{"formula": "Li2TcI6", "sg": "C2/m", "xc": "r2SCAN+rVV10", "magnetization M [μB per atom]": 0.00}
{"formula": "Ni₃Sn", "sg": "P6₃/mmc, no. 194", "xc": "r2SCAN", "bulk modulus B [GPa]": 187}